The reaction O-H* + HfCp2Cl2 → O-Hf(C5H5)Cl2* + CpH (HfCp2Cl2 = dichlorobis(cyclopentadienyl)hafnium) at a full inhibitor layer of butanethiol (bound by BuSH + OH* → C4H9S* + H2O; 3.3 per nm²), less one molecule per cell, on amorphous HfO2 with 6.7 OH per nm² (1.19 nm² cell, gas at 10 Pa) was studied in transition-state theory on rev-vdW-DF2//r2SCAN+rVV10 (remark: not checked against measurements; from a constrained structure, not a true saddle; one patch of a glass that a learned potential made; with estimated vibrations), where its log10[k(250 °C)/s⁻¹] for the adsorbed precursor state reacting equals -0.2.

Within transition-state theory on optB88-vdW//r2SCAN+rVV10, the reaction [C2H5S]* + HfCl4 → Cl* + [C2H5S]HfCl3* at a full inhibitor layer of ethanethiol (bound by EtSH → C2H5S* + ½ H2; 6.1 per nm²), less one molecule per cell, on clean (110) surface of tungsten (1.48 nm² cell, gas at 10 Pa) (remark: not checked against measurements; from a constrained structure, not a true saddle; the top may be a constrained point on the way into the layer; with estimated vibrations) is found to have a log10[k(250 °C)/s⁻¹] for the adsorbed precursor state reacting of 7.0.

Within transition-state theory on rev-vdW-DF2//r2SCAN+rVV10, the reaction Hf(NEtMe)4 → Hf(NEtMe)3* + NEtMe* (Hf(NEtMe)4 = tetrakis(ethylmethylamido)hafnium) on non-crystalline Al2O3 with 7.2 surface OH groups per square nanometer (2.22 nm² cell, gas at 10 Pa) (remark: this method missed its lab check on sticking probabilities; includes a surface proton's move; one patch of a glass that a learned potential made; the slab has a lower form; with estimated vibrations) is found to have a log10[k(250 °C)/s⁻¹] for the adsorbed precursor state reacting of 4.7.

Within transition-state theory on optB88-vdW//r2SCAN+rVV10, the reaction Ru(tmm)(CO)3 → Ru(tmm)(CO)2* + CO (Ru(tmm)(CO)3 = tricarbonyl(trimethylenemethane)ruthenium) at a full inhibitor layer of benzoic acid (bound by PhCOOH + NH2* → C7H5O2* + NH3; 4.3 per nm²), less one molecule per cell, on amorphous Si3N4, surface groups: 4.3 NH2/nm² + 4.3 NH/nm² (1.16 nm² cell, gas at 10 Pa) (remark: not checked against measurements; a higher saddle may lie on the way; from a constrained structure, not a true saddle; its edge-sharing tetrahedra may be unusually reactive; one patch of a glass that a learned potential made; the slab has a lower form; with estimated vibrations) is found to have a log10[k(250 °C)/s⁻¹] for the adsorbed precursor state reacting of -15.9.

The reaction [C5H6N]* + Ru(tmm)(CO)3 → [C5H6N]Ru(tmm)(CO)2* + CO (Ru(tmm)(CO)3 = tricarbonyl(trimethylenemethane)ruthenium) at a full inhibitor layer of pyridine (bound by pyridine + H* → C5H6N*; 1.4 per nm²) on non-crystalline TiO2 with 4.1 surface OH groups per square nanometer (1.46 nm² cell, gas at 10 Pa) was studied in transition-state theory on ωB97M-V//r2SCAN+rVV10 (remark: not checked against measurements; from a constrained structure, not a true saddle; one patch of a glass that a learned potential made; the reference layer relaxed to a lower form; with estimated vibrations), where its log10[k(250 °C)/s⁻¹] for the adsorbed precursor state reacting equals -9.1.

Within transition-state theory on rev-vdW-DF2//r2SCAN+rVV10, the reaction GeCl4 → GeCl3* + Cl* (opening one of the surface's Si-O bonds) on amorphous SiO2 dried to 1.4 free OH per nm², with strained Si atoms exposed (1.45 nm² cell, gas at 10 Pa) (remark: this method missed its lab check on sticking probabilities; one patch of a glass that a learned potential made; the slab has a lower form; with estimated vibrations) is found to have a log10[k(250 °C)/s⁻¹] for the adsorbed precursor state reacting of 7.2.

The reaction Hacac → acac* + H* (by O-H scission, opening one of the surface's Si-Si bonds; Hacac = acetylacetone (enol)) on Si(100)-(2×1) with two H per dimer, one on each dimer atom (1.18 nm² cell, gas at 10 Pa) was studied in transition-state theory on rev-vdW-DF2//r2SCAN+rVV10 (remark: this method missed its lab check on sticking probabilities; the saddle may be that of another motion; with estimated vibrations), where its log10[k(250 °C)/s⁻¹] for the adsorbed precursor state reacting equals 0.2.

The reaction [C4H9S]* + HfCl4 → Cl* + [C4H9S]HfCl3 at a full inhibitor layer of butanethiol (bound by BuSH → C4H9S* + ½ H2; 6.1 per nm²) on clean (111) surface of copper (1.48 nm² cell, gas at 10 Pa) was studied in transition-state theory on rev-vdW-DF2//r2SCAN+rVV10 (remark: not checked against measurements; from a constrained structure, not a true saddle; with estimated vibrations), where its log10[k(250 °C)/s⁻¹] for the adsorbed precursor state reacting equals -24.1.

The reaction MoO2Cl2 → MoO2Cl* + Cl* at a full inhibitor layer of acetic acid (bound by AcOH + OH* → C2H3O2* + H2O; 5.7 per nm²) on OH-terminated wz-CoO(0001), 5.7 bridge-bonded OH per nm², a model for cobalt's native oxide (1.40 nm² cell, gas at 10 Pa) was studied in transition-state theory on HSE06-D3(BJ)//r2SCAN+rVV10 (remark: not checked against measurements; from a constrained structure, not a true saddle; its electronic state is in doubt; with estimated vibrations), where its log10[k(400 °C)/s⁻¹] for the adsorbed precursor state reacting equals 3.7.

Within transition-state theory on rev-vdW-DF2//r2SCAN+rVV10, the reaction Ta(NtBu)(NMe2)3 → Ta(NtBu)(NMe2)2* + NMe2* (Ta(NtBu)(NMe2)3 = (tert-butylimido)tris(dimethylamido)tantalum) on clean (110) surface of molybdenum (1.12 nm² cell, gas at 10 Pa) (remark: this method missed its lab check on sticking probabilities) is found to have a log10[k(250 °C)/s⁻¹] for the adsorbed precursor state reacting of 11.2.

The reaction [C4H7O]* + HfCl4 → Cl* + [C4H7O]HfCl3* at a full inhibitor layer of butanal (bound by butanal → C4H7O* + ½ H2; 5.6 per nm²) on clean TiN (100) facet (1.78 nm² cell, gas at 10 Pa) was studied in transition-state theory on rev-vdW-DF2//r2SCAN+rVV10 (remark: not checked against measurements; from a constrained structure, not a true saddle; its electronic state is in doubt; with estimated vibrations), where its log10[k(250 °C)/s⁻¹] for the adsorbed precursor state reacting equals -2.0.

The reaction MoCl5 → MoCl4* + Cl* on amorphous MoO3, OH coverage 4.1 nm⁻² (native MoOx model) (1.46 nm² cell, gas at 10 Pa) was studied in transition-state theory on HSE06-D3(BJ)//r2SCAN+rVV10 (remark: r2SCAN+rVV10 missed its lab check on sticking probabilities; an upper limit; from a constrained structure, not a true saddle; one patch of a glass that a learned potential made; with estimated vibrations), where its log10[k(250 °C)/s⁻¹] for the adsorbed precursor state reacting equals 7.3.

The reaction HfCpCl3 → Hf(C5H5)Cl2* + Cl* (HfCpCl3 = trichloro(cyclopentadienyl)hafnium) at a full inhibitor layer of acetylacetone (enol) (bound by Hacac → C5H7O2* + ½ H2; 2.5 per nm²) on clean (0001) surface of ruthenium (1.57 nm² cell, gas at 10 Pa) was studied in transition-state theory on optB88-vdW//r2SCAN+rVV10 (remark: not checked against measurements; from a constrained structure, not a true saddle; the inhibitors move aside, over an unknown barrier; the top may be a constrained point on the way into the layer; with estimated vibrations), where its log10[k(250 °C)/s⁻¹] for the adsorbed precursor state reacting equals 2.0.

The reaction MoOCl4 → MoOCl3* + Cl* on hydroxylated m-ZrO2(-111) with 4.5 bridging OH/nm² (1.33 nm² cell, gas at 10 Pa) was studied in transition-state theory on optB88-vdW//r2SCAN+rVV10 (remark: r2SCAN+rVV10 missed its lab check on sticking probabilities; includes a rearrangement of the surface; with estimated vibrations), where its log10[k(250 °C)/s⁻¹] for the adsorbed precursor state reacting equals 6.4.

Within transition-state theory on HSE06-D3(BJ)//r2SCAN+rVV10, the reaction N-H* + Si3H8 → N-SiH2(SiH3)* + SiH4 on amorphous Si2N2O substrate exposing 1.7 NH2, 3.4 OH and 3.4 NH sites per square nanometer (1.18 nm² cell, gas at 10 Pa) (remark: r2SCAN+rVV10 missed its lab check on sticking probabilities; its edge-sharing tetrahedra may be unusually reactive; one patch of a glass that a learned potential made; the slab has a lower form; with estimated vibrations) is found to have a log10[k(250 °C)/s⁻¹] for the adsorbed precursor state reacting of -3.8.

Within transition-state theory on rev-vdW-DF2//r2SCAN+rVV10, the reaction WCl5 → WCl4* + Cl* (with one of the surface's O pulled off it and onto the W, so that the unit has no bond to the surface) on Cu2O(100) with 5.6 bridging OH per nm² (a model of copper's native oxide) (1.43 nm² cell, gas at 10 Pa) (remark: this method missed its lab check on sticking probabilities; a lower path may exist; a lower, reacted state exists; an electron probably moves on adsorption; includes a rearrangement of the surface) is found to have a log10[k(250 °C)/s⁻¹] for the adsorbed precursor state reacting of 10.5.

Within transition-state theory on optB88-vdW//r2SCAN+rVV10, the reaction Ru(chd)(CO)3 → RuC9H8O3* (in which its Ru-C bond parts; Ru(chd)(CO)3 = tricarbonyl(1,3-cyclohexadiene)ruthenium) on clean (111) surface of platinum (1.07 nm² cell, gas at 10 Pa) (remark: r2SCAN+rVV10 missed its lab check on sticking probabilities; its electronic state is in doubt; the adsorbed molecule has a nearly broken bond; the saddle may be that of another motion; with estimated vibrations) is found to have a log10[k(250 °C)/s⁻¹] for the adsorbed precursor state reacting of -4.7.

Within transition-state theory on HSE06-D3(BJ)//r2SCAN+rVV10, the reaction O-H* + Ru(tmm)(CO)3 → O-Ru(CO)3(tmm·H)* (Ru(tmm)(CO)3 = tricarbonyl(trimethylenemethane)ruthenium) at a full inhibitor layer of butanethiol (bound by BuSH + OH* → C4H9S* + H2O; 5.2 per nm²), less one molecule per cell, on amorphous InGaZnO4 with 6.9 OH per nm² (1.16 nm² cell, gas at 10 Pa) (remark: not checked against measurements; a higher saddle may lie on the way; from a constrained structure, not a true saddle; one patch of a glass that a learned potential made; the slab has a lower form; with estimated vibrations) is found to have a log10[k(250 °C)/s⁻¹] for the adsorbed precursor state reacting of -18.3.